Calculated properties

Calculations on the (11-20) surface of hafnium carbide Hf3C2 (R-3m, rhombohedral) (9.8-Å-thick slab) with r2SCAN+SOC (remark: doubtful: it includes the strain energy of another functional's geometry) yield a γ_surf of 3.01 J/m².
With DFT (LDA), we obtain for substitutional strontium on the calcium site in a sheet of CaHI (calcium hydride iodide) (dopant: Sr, 12.5%) an electron affinity (EA) of 2.95 eV.
Calculations on substitutional iron on the aluminum site in yttrium iridium aluminum silicide YIrAl4Si2 (P4/mmm, tetragonal) (1 of 16 replaced) with DFT (PBEsol) yield a ΔE_sub of 0.21 eV.
Calculations on the sodium silver gold carbide Na3AgAu2C6 (C2/m, monoclinic) with DFT (PBEsol) yield a computed bandgap energy of 0.91 eV.
Calculations on a neutral yttrium vacancy (14-fold site) in yttrium indium oxide Y9In3O2 (P-3m1, trigonal) (28-atom supercell) with mBEEF yield a density of electronic states g(E) within roughly 0.4 eV on either side of the Fermi level of 0.785 states/eV per atom.
Calculations on InAl3GaP3As2 (Cm, monoclinic) with DFT (r2SCAN) yield a cell volume per atom of 22.3 Å³ per atom.
Calculations on the lanthanum iron aluminum carbide La2Fe2Al2C (C2/m, monoclinic) with r2SCAN+rVV10 yield an E_form of -0.18 eV atom⁻¹.
With hybrid DFT (HSE06), we obtain for the Sc-Co-Al compound Sc2CoAl8 (P4/mmm, tetragonal) a density of electronic states g(E) within roughly 0.4 eV on either side of the Fermi level of 0.258 states/eV per atom.